Calculated properties

Formula & Space group & Case & Theory & Result \\
\hline
antifluorite magnesium stannide & #225 & neutral tin-site vacancy, magnesium-rich, 24 atoms/cell & GGA-PBEsol & energy of formation 1.54 eV \\
Au2PbP2 & Cmcm & Sb substituting for Pb, 1 in 6 & GGA-PBEsol & energy of substitution 0.02 eV \\
GeSi2C2Sn & #156 & - & PET-MAD-S 1.6 (machine-learned potential) & Hill shear modulus 77.41 GPa; Young's modulus E in the Hill approximation 192.2 GPa; C11 214.0 GPa; C12 68.09 GPa; C13 65.67 GPa; C33 302.1 GPa \\
In2AlP2As & #156 & - & r²SCAN & length of lattice vector a 4.118 Å; cell parameter along the c axis 10.12 Å \\